{"compound": "Hf3N4", "space_group": "Pnma", "method": "r2SCAN+rVV10", "calculated density [g/cc]": 12.32, "E_coh [eV per atom]": 7.49, "experimental value": "Hf3N4 (cubic (c-Hf3N4), I-43d): density 13.06 g/cm³"}
{"compound": "TmCu3S3", "space_group": "R-3", "method": "HSE06", "calculated density [g/cc]": 6.19, "signed distance to the hull of all other phases (positive above) [meV per atom]": -9, "experimental value": "TmCu3S3 (trigonal, P-3): density 6.34 g/cm³ (direct density measurement)"}
{"compound": "LaYCr2O8", "space_group": "I-4m2", "method": "r2SCAN+U", "calculated density [g/cc]": 4.52, "signed distance to the hull of all other phases (positive above) [meV per atom]": 24}
{"compound": "Zr2RhCu", "space_group": "Fm-3m", "method": "r2SCAN+rVV10", "calculated density [g/cc]": 8.33, "signed distance to the hull of all other phases (positive above) [meV per atom]": 80, "E_coh [eV per atom]": 5.89, "total DOS at the Fermi energy [per eV per atom]": 0.86}
{"compound": "CuPt-ordered GaAs0.5P0.5", "method": "r2SCAN+rVV10", "calculated density [g/cc]": 4.79, "signed distance to the hull of all other phases (positive above) [meV per atom]": 10, "E_coh [eV per atom]": 3.64}
{"compound": "Zr2CuAs", "space_group": "P21/m", "method": "r2SCAN", "calculated density [g/cc]": 7.39, "signed distance to the hull of all other phases (positive above) [meV per atom]": 18, "total DOS at the Fermi energy [per eV per atom]": 0.65}
{"compound": "La2SnO", "space_group": "Cmcm", "method": "r2SCAN", "calculated density [g/cc]": 6.18, "signed distance to the hull of all other phases (positive above) [meV per atom]": 16, "E_coh [eV per atom]": 5.56, "total DOS at the Fermi energy [per eV per atom]": 0.09}
{"compound": "Ba3ZnO", "space_group": "Pm-3m", "method": "r2SCAN", "calculated density [g/cc]": 5.02, "signed distance to the hull of all other phases (positive above) [meV per atom]": 58, "E_coh [eV per atom]": 3.22, "total DOS at the Fermi energy [per eV per atom]": 0.51}
{"compound": "Sr6Nb2O11", "space_group": "P1", "method": "r2SCAN+rVV10", "calculated density [g/cc]": 5.10, "signed distance to the hull of all other phases (positive above) [meV per atom]": -8, "E_coh [eV per atom]": 6.18}
{"compound": "In2Ga3As3S3", "space_group": "Pmm2", "method": "r2SCAN+rVV10", "calculated density [g/cc]": 4.69, "signed distance to the hull of all other phases (positive above) [meV per atom]": 35, "E_coh [eV per atom]": 3.54}
{"compound": "BaSbO2Br", "space_group": "Cmcm", "method": "r2SCAN+rVV10", "calculated density [g/cc]": 5.66, "signed distance to the hull of all other phases (positive above) [meV per atom]": -73, "E_coh [eV per atom]": 4.70}
{"compound": "Au2ZnAl2", "space_group": "Pmmn", "method": "r2SCAN", "calculated density [g/cc]": 9.91, "signed distance to the hull of all other phases (positive above) [meV per atom]": 20, "E_coh [eV per atom]": 3.46, "total DOS at the Fermi energy [per eV per atom]": 0.25}
{"compound": "WRh", "space_group": "Pmma", "method": "PBEsol", "calculated density [g/cc]": 16.49, "signed distance to the hull of all other phases (positive above) [meV per atom]": 27, "total DOS at the Fermi energy [per eV per atom]": 0.69}
{"compound": "Th2NiC2", "space_group": "I4/mmm", "method": "r2SCAN", "calculated density [g/cc]": 10.39, "signed distance to the hull of all other phases (positive above) [meV per atom]": -56, "E_coh [eV per atom]": 6.82, "total DOS at the Fermi energy [per eV per atom]": 0.26}
{"compound": "GeAs2Te4", "space_group": "R-3m", "method": "r2SCAN", "calculated density [g/cc]": 6.02, "E_coh [eV per atom]": 2.65, "experimental value": "density 6.26 g/cm³ (trigonal, X-ray density)"}
{"compound": "TlAg4Se3", "space_group": "P4/mmm", "method": "r2SCAN+rVV10", "calculated density [g/cc]": 7.88, "signed distance to the hull of all other phases (positive above) [meV per atom]": 37, "E_coh [eV per atom]": 3.04, "total DOS at the Fermi energy [per eV per atom]": 0.44}
{"compound": "ζ-Mn2N", "method": "r2SCAN", "calculated density [g/cc]": 6.18, "signed distance to the hull of all other phases (positive above) [meV per atom]": 38, "E_coh [eV per atom]": 4.20, "total DOS at the Fermi energy [per eV per atom]": 0.35, "experimental value": "Mn2N (phase not stated): density 6.51 g/cm³ (X-ray)"}
{"compound": "Sc6As5S", "space_group": "C2/m", "method": "r2SCAN", "calculated density [g/cc]": 4.67, "signed distance to the hull of all other phases (positive above) [meV per atom]": -3, "E_coh [eV per atom]": 5.16, "total DOS at the Fermi energy [per eV per atom]": 0.18}
{"compound": "WNiB2", "space_group": "Amm2", "method": "r2SCAN", "calculated density [g/cc]": 11.81, "signed distance to the hull of all other phases (positive above) [meV per atom]": 128, "E_coh [eV per atom]": 6.49, "total DOS at the Fermi energy [per eV per atom]": 0.42}
{"compound": "ordered Mg0.8Zn0.2O", "space_group": "C2/m", "method": "r2SCAN", "calculated density [g/cc]": 4.32, "signed distance to the hull of all other phases (positive above) [meV per atom]": 18, "E_coh [eV per atom]": 4.94}
{"compound": "MoPd3", "space_group": "Pmmn", "method": "r2SCAN", "calculated density [g/cc]": 11.63, "signed distance to the hull of all other phases (positive above) [meV per atom]": 40, "E_coh [eV per atom]": 4.53, "total DOS at the Fermi energy [per eV per atom]": 0.68}
{"compound": "Th3Co2Sn7", "space_group": "Cmmm", "method": "r2SCAN", "calculated density [g/cc]": 9.58, "signed distance to the hull of all other phases (positive above) [meV per atom]": 23, "E_coh [eV per atom]": 4.59, "total DOS at the Fermi energy [per eV per atom]": 0.33}
{"compound": "Y2AgTe", "space_group": "R-3m", "method": "HSE06", "calculated density [g/cc]": 6.10, "signed distance to the hull of all other phases (positive above) [meV per atom]": 107}
{"compound": "PdPt4", "space_group": "Immm", "method": "PBEsol", "calculated density [g/cc]": 19.75, "signed distance to the hull of all other phases (positive above) [meV per atom]": 3, "total DOS at the Fermi energy [per eV per atom]": 1.99}